With SevenNet-0 (machine-learned potential), we obtain for LaTaO4 (space group C2/m) a formation energy per atom of -3.20 eV per atom.